Compound & System & Functional & Remark & Result \\
\hline
V_N carrying 2 extra H atoms near the Si₃N₄ interface with the polar faces of Al₀.₂₅Ga₀.₇₅N & 1.2 Å into the amorphous Si3N4 from interface 1, the metal face, (0001), of Al0.25Ga0.75N against Si3N4 & HSE06 hybrid DFT & one site in one model & total spin magnetization in charge state +2 1 μ_B; maximum Hirshfeld spin moment on a single atom (Si), charge state +2 0.36 μ_B \\
interface-adjacent H interstitial in the HfO₂/GaAs(110) heterostructure & 0.0 Å into the GaAs from interface 2, the lower (110) face of GaAs against HfO2, bonded to 1 H at charge +1, bonded to 1 Hf at charge -1 & HSE06 hybrid DFT & one site in one model; the defect moves or rebonds away from this site & total spin magnetization in charge state +1 0.00 μ_B; shortest interatomic distance from the H atom to a bonded neighbor, H, charge state +1 0.751 Å; IAO atomic charge of H for the defect in charge state +1 0.05 e \\
Al-on-Zr substitutional defect near the amorphous ZrO₂/amorphous Al₂O₃ heterointerface & 0.7 Å into the amorphous ZrO2 from interface 1, at a site bonded to 7 O & HSE06 hybrid DFT & one site in one model & total spin magnetization in charge state +1 0.00 μ_B; nearest-neighbour distance of the Al atom (Al–O), q = +1 1.776 Å; IAO atomic charge of Al for the defect in charge state +1 1.25 e \\
V_Ga near the interface of SiO₂ on the polar faces of GaN & 5.9 Å into the GaN from interface 1, the Ga face, (0001), of GaN against SiO2, at a site bonded to 4 N & HSE06 hybrid DFT & one site in one model; the defect moves or rebonds away from this site & total spin magnetization in charge state +3 0.00 μ_B; R_min(N-N) across the vacancy (charge +3) 1.26 Å \\
interstitial H near the interface of SiO2 on Si(001) under 1.5% biaxial tension & 1.2 Å into the amorphous SiO2 from interface 1, bonded to 1 Si at charge +1, bonded to 1 H at charge -1 & HSE06 hybrid DFT & one site in one model & total spin magnetization in charge state +1 0.00 μ_B; nearest-neighbour distance of the H atom (H–Si), q = +1 1.466 Å; IAO atomic charge of H for the defect in charge state +1 -0.11 e \\
C on N's site with added H near the interface of Si3N4 on the polar faces of GaN & 1.4 Å into the GaN from interface 1, the Ga face, (0001), of GaN against Si3N4 & HSE06 hybrid DFT & one site in one model; its depth differs with its charge & total spin magnetization in charge state 0 0.00 μ_B \\
C vacancy (V_C) near the SiO₂/4H-SiC(11̄00) interface & 3.8 Å into the 4H-SiC from interface 2, at a site bonded to 4 Si & HSE06 hybrid DFT & one site in one model & total spin magnetization in charge state -2 0.00 μ_B; R_min(Si-Si) across the vacancy (charge -2) 2.43 Å \\